crystal	system	theory	remark	result
W(110) with 5.3×10¹⁴ cm⁻² Cl adsorbed on the terrace	etch step *WCl3 + *Cl → WCl4(g) (the W is an adatom, and takes Cl from the terrace), 1.13 nm² surface cell	transition-state theory on RPBE//r2SCAN+rVV10	not checked against measurements; the products lie above the transition state	log10 of the rate constant of crossing the barrier in s⁻¹ from the start of the path, 25 °C 0.0; log10 of the rate constant of crossing the barrier in s⁻¹ from the start of the path, 250 °C 5.4; log10 of the rate constant of crossing the barrier in s⁻¹ from the start of the path, 600 °C 8.2
hydroxylated (101) face of α-cristobalite (SiO₂) bearing 4.9 Q³ silanols per nm²	etch step (*O)3SiF + HF(g) + MeOH(g) → (*O)2SiF2 + *OH + CH3OH(g) (HF breaking the Si-O back bond, with MeOH as the proton's relay), 1.63 nm² surface cell	transition-state theory on HSE06-D3(BJ)//r2SCAN+rVV10	r2SCAN+rVV10 missed its lab check on barriers; the products lie above the transition state	log₁₀[k(25 °C)/s⁻¹] for reaction from the adsorbed complex -16.0; log₁₀[k(250 °C)/s⁻¹] for reaction from the adsorbed complex -4.0; log₁₀[k(600 °C)/s⁻¹] for reaction from the adsorbed complex 2.3
Si(111), with one H on each top Si atom	etch step (*Si)SiH2(OH) + HF(g) + H2O(g) → *SiH + H2O(g) + SiH2F(OH)(g) (HF breaking the last Si-Si back bond, with H2O as the proton's relay), 1.15 nm² cell	transition-state theory on RPBE//r2SCAN+rVV10	r2SCAN+rVV10 missed its lab check on barriers	log10 of the rate coefficient in s⁻¹ for crossing the activation barrier from the adsorbed state, 25 °C -13.1; log10 of the rate coefficient in s⁻¹ for crossing the activation barrier from the adsorbed state, 250 °C -2.9; log10 of the rate coefficient in s⁻¹ for crossing the activation barrier from the adsorbed state, 600 °C 2.4
OH-terminated anatase TiO₂(001) with 4.7 terminal OH groups per nm²	reaction OH* + EtSH → SEt* + H2O (surface group's replacement), 1.28 nm² surface cell	transition-state theory on rev-vdW-DF2//r2SCAN+rVV10	not checked against measurements; the barrier may be largely the molecule's release from another site; the products lie above the transition state	lg(k/s⁻¹), adsorbed state → TS, at 300 °C 6.2; lg(k/s⁻¹), adsorbed state → TS, at 400 °C 7.2